{"formula": "ZrTa5CN5", "sg": "P3m1", "xc": "PET-MAD-S 1.6 (machine-learned potential)", "wavenumber of the lowest-lying optical phonon at the Brillouin zone centre (negative if imaginary) [cm-1]": 65.32}